Relaxed structures from a DFT study of the reaction GeH3SiH3(g) + H* → GeH3* + SiH4(g) (exchange with a surface group; the molecule's Ge atom gives one of its own H atoms to the leaving group, and takes the surface's) at a surface Ge atom on H-covered Ge(110)

They can include metastable forms and reference structures, such as a clean host or a free molecule. Learned potentials proposed many of the starting structures, and made any amorphous part.

A slab (Ge61H30Si), relaxed in r2SCAN+rVV10 with the first 24 atoms held:
92
Lattice="12.0007 0 0 0 11.3144 0 0 0 30" pbc="T T F"
H 0 0.889 6
H 4 0.889 6
H 8.001 0.889 6
H 2 3.354 6
H 6 3.354 6
H 10.001 3.354 6
H 0 6.546 6
H 4 6.546 6
H 8.001 6.546 6
H 2 9.011 6
H 6 9.011 6
H 10.001 9.011 6
Ge 0 0 7.257
Ge 4 0 7.257
Ge 8.001 0 7.257
Ge 2 4.243 7.257
Ge 6 4.243 7.257
Ge 10.001 4.243 7.257
Ge 0 5.657 7.257
Ge 4 5.657 7.257
Ge 8.001 5.657 7.257
Ge 2 9.9 7.257
Ge 6 9.9 7.257
Ge 10.001 9.9 7.257
Ge 0 1.415 9.236
Ge 4 1.415 9.237
Ge 8.001 1.415 9.237
Ge 2 2.827 9.237
Ge 6.001 2.826 9.235
Ge 10 2.828 9.236
Ge 0 7.072 9.237
Ge 4 7.074 9.233
Ge 8 7.073 9.236
Ge 2 8.485 9.236
Ge 6 8.486 9.237
Ge 10.001 8.485 9.237
Ge 0.001 0.003 11.229
Ge 4 0.003 11.231
Ge 8.001 0.001 11.229
Ge 2 4.24 11.23
Ge 6 4.24 11.227
Ge 9.999 4.241 11.229
Ge 0 5.656 11.228
Ge 4 5.655 11.219
Ge 8 5.657 11.227
Ge 2 9.901 11.227
Ge 6 9.901 11.229
Ge 10.001 9.9 11.229
Ge 0 1.417 13.223
Ge 4 1.413 13.23
Ge 8 1.413 13.224
Ge 2.001 2.832 13.23
Ge 6.001 2.829 13.222
Ge 10 2.828 13.223
Ge 0 7.071 13.22
Ge 4.001 7.073 13.206
Ge 8.001 7.071 13.22
Ge 2 8.485 13.217
Ge 6.001 8.485 13.22
Ge 10.001 8.486 13.221
Ge 2 4.266 15.203
Ge 6.005 4.26 15.195
Ge 10.002 4.259 15.194
Ge 4.005 5.643 15.175
Ge 8.004 5.645 15.194
Ge 11.999 5.648 15.196
Ge 1.996 9.91 15.192
Ge 5.998 9.907 15.198
Ge 10.001 9.914 15.194
Ge 0 11.298 15.192
Ge 3.998 11.292 15.201
Ge 7.998 11.294 15.195
H 0.003 0.878 16.447
H 7.997 0.876 16.449
H 6 3.358 16.443
H 10.003 3.364 16.448
H 8.006 6.546 16.444
H 11.991 6.549 16.445
H 4.012 6.576 16.404
H 1.985 9.006 16.438
H 6.001 9.005 16.448
H 10.004 9.018 16.447
H 3.998 0.873 16.455
H 2.007 3.373 16.459
H 5.954 5.92 18.293
H 1.953 6.982 18.267
H 4.133 4.343 18.424
H 3.793 8.6 18.549
Si 4.744 5.536 19.064
Ge 3.18 7.32 19.109
H 5.157 5.176 20.444
H 2.709 7.605 20.532

A slab (Ge61H30Si), relaxed in r2SCAN+rVV10 with the first 24 atoms held:
92
Lattice="12.0007 0 0 0 11.3144 0 0 0 30" pbc="T T F"
H 0 0.889 6
H 4 0.889 6
H 8.001 0.889 6
H 2 3.354 6
H 6 3.354 6
H 10.001 3.354 6
H 0 6.546 6
H 4 6.546 6
H 8.001 6.546 6
H 2 9.011 6
H 6 9.011 6
H 10.001 9.011 6
Ge 0 0 7.257
Ge 4 0 7.257
Ge 8.001 0 7.257
Ge 2 4.243 7.257
Ge 6 4.243 7.257
Ge 10.001 4.243 7.257
Ge 0 5.657 7.257
Ge 4 5.657 7.257
Ge 8.001 5.657 7.257
Ge 2 9.9 7.257
Ge 6 9.9 7.257
Ge 10.001 9.9 7.257
Ge 0 1.415 9.237
Ge 4 1.415 9.237
Ge 8.001 1.415 9.236
Ge 2 2.827 9.237
Ge 6.001 2.827 9.236
Ge 10.001 2.827 9.234
Ge 0 7.073 9.237
Ge 4 7.073 9.234
Ge 8.001 7.073 9.236
Ge 2 8.485 9.236
Ge 6 8.485 9.236
Ge 10.001 8.485 9.237
Ge 0.002 0.002 11.23
Ge 3.999 0 11.229
Ge 2.001 4.242 11.228
Ge 6.001 4.242 11.228
Ge 10.001 4.242 11.224
Ge 0 5.657 11.228
Ge 4.001 5.658 11.224
Ge 8.001 5.658 11.228
Ge 1.999 9.898 11.23
Ge 6 9.9 11.227
Ge 10.003 9.899 11.23
Ge 8.002 11.313 11.226
Ge 0.003 1.417 13.224
Ge 4 1.414 13.224
Ge 8 1.412 13.218
Ge 2.002 2.834 13.226
Ge 6.001 2.826 13.22
Ge 10 2.825 13.213
Ge -0.001 7.066 13.226
Ge 4.002 7.073 13.215
Ge 8.001 7.073 13.221
Ge 1.999 8.482 13.223
Ge 6.001 8.487 13.22
Ge 10.002 8.484 13.224
Ge 9.992 4.248 15.187
Ge 2.009 4.266 15.201
Ge 6.002 4.256 15.191
Ge 4.01 5.649 15.187
Ge 8 5.641 15.191
Ge 11.994 5.631 15.2
Ge 2 9.913 15.195
Ge 6.002 9.914 15.193
Ge 10.002 9.918 15.195
Ge 0.002 11.302 15.197
Ge 4.001 11.297 15.195
Ge 8.001 11.3 15.192
H 0.003 0.884 16.45
H 4.001 0.878 16.449
H 8.002 0.884 16.445
H 9.972 3.337 16.428
H 2.026 3.362 16.448
H 5.997 3.363 16.446
H 8.006 6.531 16.449
H 11.978 6.534 16.449
H 4.028 6.555 16.431
H 1.999 9.014 16.448
H 6.003 9.017 16.446
H 9.999 9.025 16.45
H 11.89 3.832 18.048
H 2.089 6.941 18.118
H 3.175 4.916 19.024
H 10.827 5.726 19.099
Si 11.949 4.76 19.204
Ge 2.022 5.895 19.225
H 11.793 3.973 20.453
H 2.232 6.605 20.558

A slab (Ge61H30Si), relaxed in r2SCAN+rVV10 with the first 24 atoms held:
92
Lattice="12.0007 0 0 0 11.3144 0 0 0 30" pbc="T T F"
H 0 0.889 6
H 4 0.889 6
H 8.001 0.889 6
H 2 3.354 6
H 6 3.354 6
H 10.001 3.354 6
H 0 6.546 6
H 4 6.546 6
H 8.001 6.546 6
H 2 9.011 6
H 6 9.011 6
H 10.001 9.011 6
Ge 0 0 7.257
Ge 4 0 7.257
Ge 8.001 0 7.257
Ge 2 4.243 7.257
Ge 6 4.243 7.257
Ge 10.001 4.243 7.257
Ge 0 5.657 7.257
Ge 4 5.657 7.257
Ge 8.001 5.657 7.257
Ge 2 9.9 7.257
Ge 6 9.9 7.257
Ge 10.001 9.9 7.257
Ge 0 1.415 9.237
Ge 3.999 1.415 9.237
Ge 8 1.415 9.237
Ge 1.999 2.828 9.237
Ge 6 2.826 9.234
Ge 10 2.827 9.236
Ge 3.999 7.074 9.235
Ge 8 7.073 9.236
Ge 11.999 7.073 9.237
Ge 1.998 8.485 9.237
Ge 5.999 8.485 9.237
Ge 9.999 8.485 9.237
Ge 3.999 0.001 11.229
Ge 7.999 0.001 11.229
Ge 12 0.001 11.229
Ge 1.999 4.243 11.229
Ge 5.999 4.244 11.222
Ge 9.999 4.242 11.229
Ge 3.998 5.658 11.224
Ge 8 5.658 11.227
Ge 11.999 5.658 11.229
Ge 1.999 9.9 11.229
Ge 5.999 9.9 11.229
Ge 9.999 9.9 11.229
Ge -0.001 1.415 13.223
Ge 4 1.416 13.222
Ge 7.998 1.418 13.222
Ge 1.999 2.829 13.223
Ge 5.998 2.834 13.215
Ge 9.999 2.829 13.223
Ge 3.998 7.067 13.219
Ge 7.999 7.072 13.222
Ge 11.999 7.072 13.223
Ge 2 8.484 13.221
Ge 5.997 8.484 13.222
Ge 9.998 8.486 13.223
Ge 1.998 4.257 15.197
Ge 6 4.26 15.189
Ge 9.999 4.259 15.195
Ge -0.001 5.643 15.195
Ge 3.997 5.642 15.195
Ge 8 5.644 15.195
Ge 1.999 9.915 15.193
Ge 5.997 9.915 15.194
Ge 9.997 9.917 15.194
Ge 3.999 11.301 15.195
Ge 7.996 11.301 15.194
Ge 11.999 11.298 15.194
H -0.001 0.879 16.447
H 4 0.884 16.448
H 7.995 0.882 16.448
H 6.007 3.338 16.423
H 1.995 3.357 16.448
H 9.997 3.363 16.448
H -0.001 6.54 16.448
H 8.003 6.544 16.445
H 3.992 6.554 16.437
H 1.999 9.02 16.447
H 5.996 9.017 16.447
H 9.995 9.021 16.448
H 5.945 5.774 18.28
H 4.084 4.157 18.394
Ge 5.304 4.689 19.141
H 6.307 3.548 19.283
H 3.649 6.584 21.113
Si 4.693 5.54 21.261
H 5.876 6.135 21.93
H 4.161 4.446 22.11

A slab (Ge61H26), relaxed in r2SCAN+rVV10 with the first 24 atoms held:
87
Lattice="12.0007 0 0 0 11.3144 0 0 0 30" pbc="T T F"
H 0 0.889 6
H 4 0.889 6
H 8.001 0.889 6
H 2 3.354 6
H 6 3.354 6
H 10.001 3.354 6
H 0 6.546 6
H 4 6.546 6
H 8.001 6.546 6
H 2 9.011 6
H 6 9.011 6
H 10.001 9.011 6
Ge 0 0 7.257
Ge 4 0 7.257
Ge 8.001 0 7.257
Ge 2 4.243 7.257
Ge 6 4.243 7.257
Ge 10.001 4.243 7.257
Ge 0 5.657 7.257
Ge 4 5.657 7.257
Ge 8.001 5.657 7.257
Ge 2 9.9 7.257
Ge 6 9.9 7.257
Ge 10.001 9.9 7.257
Ge 0 1.417 9.235
Ge 4 1.415 9.238
Ge 7.999 1.416 9.235
Ge 2.002 2.829 9.236
Ge 5.998 2.829 9.237
Ge 10 2.828 9.235
Ge 0.002 7.073 9.235
Ge 4 7.071 9.243
Ge 7.999 7.073 9.235
Ge 2.001 8.484 9.235
Ge 5.999 8.484 9.235
Ge 10 8.482 9.234
Ge 2.003 4.242 11.229
Ge 5.997 4.243 11.23
Ge 10.002 4.25 11.221
Ge 0.003 5.66 11.226
Ge 4 5.663 11.247
Ge 7.998 5.659 11.228
Ge 2 9.898 11.226
Ge 6 9.897 11.226
Ge 9.999 9.895 11.225
Ge 4.001 11.311 11.229
Ge 8.001 11.313 11.223
Ge 11.998 11.311 11.223
Ge 4.001 1.401 13.229
Ge 8.008 1.425 13.205
Ge 11.993 1.418 13.208
Ge 2 2.814 13.211
Ge 5.999 2.821 13.215
Ge 10.002 2.841 13.211
Ge -0.001 7.07 13.222
Ge 8.001 7.07 13.223
Ge 1.994 8.49 13.224
Ge 6.006 8.49 13.226
Ge 10 8.486 13.222
Ge 3.999 7.083 13.251
Ge 8.016 0.01 15.177
Ge 11.995 0.002 15.184
Ge 2.004 4.244 15.174
Ge 5.99 4.253 15.183
Ge 10 4.26 15.192
Ge 0.006 5.635 15.19
Ge 3.994 5.649 15.231
Ge 7.993 5.637 15.193
Ge 1.984 9.924 15.192
Ge 6.029 9.932 15.187
Ge 10.002 9.924 15.188
Ge 4.004 11.284 15.209
H 8.016 0.904 16.431
H 11.993 0.9 16.436
H 2.003 3.359 16.437
H 5.991 3.365 16.443
H 10.001 3.356 16.439
H 0.012 6.532 16.443
H 7.987 6.534 16.447
H 1.93 9.025 16.441
H 6.099 9.042 16.44
H 9.997 9.037 16.447
H 4.003 0.873 16.458
Ge 3.918 6.707 17.422
H 4.149 8.211 17.415
H 2.549 6.427 18.041
H 4.989 6.05 18.293
